CaCuGaP2 (space group I-4m2, no. 119) by rev-vdW-DF2 => formation energy -0.51 eV per atom
Sr2SnNbO6 (space group P4/mmm, no. 123) by SevenNet-0 (machine-learned potential) => lowest optical phonon at the zone centre (negative if imaginary) 36.74 cm⁻¹